{"compound": "aluminum and tantalum co-doped tetragonal-phase Hf0.5Zr0.5O2 (P42/nmc), at 6.25% and 6.25% of cation sites, respectively", "system": "clamped to the polar phase's (001) plane at +2% biaxial strain, in its own lowest orientation, one quasi-random Hf14Zr14Al2Ta2O64 cell", "method": "DFT-r2SCAN", "remark": "the same calculation in r2SCAN+rVV10 missed its lab check; the tetragonal cell is distorted, and is tetragonal only on average", "energy relative to the monoclinic film [meV per formula unit]": 78.1}